Computed values

Calculations on ordered CdAs1.75P0.25 (P1) with HSEsol (remark: doubtful: it includes the strain energy of another functional's geometry) yield a mixing enthalpy with respect to Pna21 CdP2 and Pna21 CdAs2 of 8.181 meV atom⁻¹.

With HSEsol, we obtain for ordered CdAs0.75P1.25 (P1) (remark: doubtful: it includes the strain energy of another functional's geometry) a mixing enthalpy with respect to Pna21 CdP2 and Pna21 CdAs2 of 20.49 meV atom⁻¹.